Computed values

r2SCAN gives Sr2Zn4InSi3 (P-4m2) a CIE 1976 lightness of 75, a CIE 1976 a* coordinate of 1, a CIE b* of -6 and a C* (CIELAB color) of 6. r2SCAN+U gives CuFeTeO6 (P42nm) a ΔEf of -1.1 eV/atom. r2SCAN+rVV10 predicts that NbSeCl3 (P2/c) has an effective electron mass at 2° to the ab-plane normal of 0.95 m_e, an effective electron mass at 2° to the a direction of 3.4 m_e and an electron effective mass along the b axis of 5.1 m_e. r2SCAN predicts that CuMgPt2O6 (copper magnesium platinum oxide) (Cmmm) has an abs(m_spin) on Cu (SOC) of 0.57 Bohr magnetons. r2SCAN predicts that TaAuZn2 (P4/mmm) has a Drude plasma frequency of 5.26 eV, an RMS Fermi velocity of 7.88 ×10⁵ m/s, a λ × ρ0 of 14.7 ×10⁻¹⁶ Ω m², a lowest plasma frequency ωp of 4.41 eV, a highest plasma frequency ωp in any direction of 5.64 eV and a ρλ along the most favorable axis of 12.8 ×10⁻¹⁶ Ω m². r2SCAN predicts that the Ca-Cu-Ga compound Ca3Cu7Ga2 (R-3m) has an ε2^inter(0.5 eV) of 167, an ε2^inter(0.75 eV) of 77, an ε2^inter(1 eV) of 39, an ε2^inter(1.25 eV) of 25, an ε2^inter(1.5 eV) of 18 and an ε2^inter(2 eV) of 12. r2SCAN shifted to the HSE06 gap predicts that Sr2NdSbO6 (P21/c) has a refractive index (589 nm, nearly ⊥ ab plane) of 1.90, a RI at 589 nm (along b) of 1.91 and a RI at 589 nm (vibration direction 9° from a) of 1.92. r2SCAN gives HfCr2 (Fd-3m) a Cr NQCC (absolute value) of 5.49 MHz and a max. NQR freq. (Cr) of 3.05 MHz. r2SCAN shifted to the HSE06 gap predicts that Na2AgAs (sodium silver arsenide) (Cmcm) has a refractive index extrapolated to infinite wavelength of 3.10, a high-frequency dielectric constant ε∞ of 9.63, a real part of the complex refractive index at 589 nm of 3.48, a Δn(λ → ∞) of 0.770, a birefringence at 589 nm of 1.191 and an optical absorption edge at 1 μm⁻¹ (direct transitions only) of 1.55 eV. r2SCAN gives Sr2AlSbS5 (Cmc21) a hole eff. mass (a direction) of 0.49 m_e, a hole mass parallel to the c-axis of 0.95 m_e and a mh* along b of 10 m_e. r2SCAN+rVV10 shifted to the HSE06 gap gives Cu2BeSnTe4 (copper beryllium tin telluride) (I-4) a theoretical onset energy in excess of the band gap Eg of 0.27 eV, an optical absorption edge at 10 μm⁻¹ (direct transitions only) of 1.56 eV, a direct-transition absorption coefficient α(589 nm) of 31 per μm and a theoretical maximum power conversion efficiency of a 0.5 μm thick solar cell from direct absorption of 20.2 %. r2SCAN predicts that V6CoAu (Pm-3) has a theoretical bandgap energy of 0.0 eV. r2SCAN+rVV10 gives C6H4KN3O3S (P212121) an average Bader volume per K atom of 19.7 Å^3, an average Bader volume per C atom of 10.6 Å^3, an average Bader volume per O atom of 16.8 Å^3, an average Bader volume per N atom of 12.9 Å^3, an average Bader volume per H atom of 5.8 Å^3 and an average Bader volume per S atom of 4.9 Å^3. HSE06 gives Na5TlF6 (sodium thallium fluoride) (C2/m) a theoretical bandgap energy of 5.4 eV. r2SCAN predicts that the La-Ga-Al compound La3Ga2Al9 (Immm) has a B0 of 71 GPa. r2SCAN predicts that Zr2S3 (P21/m) has a closest Zr–S contact distance of 2.53 Å. r2SCAN predicts that MgMn2Se3 (magnesium manganese selenide) (Immm) has a main component Vzz of the EFG tensor at Mg of -0.011 ×10²¹ V/m², a quadrupole asymmetry parameter for magnesium of 0.12, a Mg NQCC (absolute value) of 0.055 MHz, a max. NQR freq. (Mg) of 0.016 MHz, a main component Vzz of the EFG tensor at Mn of -0.024 ×10²¹ V/m² and a quadrupole asymmetry parameter for manganese of 0.03. r2SCAN predicts that BaVOF5 (Pbcm) has an average volume per atom of 15 Å^3/atom. r2SCAN predicts that FeCo (Cm) has a ΔEf of -0.1 eV/atom. r2SCAN+rVV10 gives CsPbLaO3 (cesium lead lanthanum oxide) (P21/m) a closest Pb–O contact distance of 2.22 Å, a closest La–O contact distance of 2.41 Å and a closest Cs–O contact distance of 3.02 Å. r2SCAN+rVV10 gives C26H36MnN2O14 (P-1) a hole effective mass mh* at 2° from [010] of 20 m_e. r2SCAN+rVV10 gives KBaPSe4 (Pnma) a B0 of 20 GPa. r2SCAN shifted to the HSE06 gap+SOC gives MgIrTlH6 (magnesium iridium thallium hydride) (P312) an ordinary refractive index at 589 nm of 2.29 and a refractive index nc at 589 nm of 2.49. r2SCAN predicts that CoSbTe (P2/m) has a Te 5s orbital occupancy per atom of 1.8, a mean energy of the filled tellurium 5s states measured from the Fermi level of -12.21 eV, a Te 5p orbital occupancy per atom of 4.1 and a mean energy of the filled tellurium 5p states measured from the Fermi level of -4.12 eV.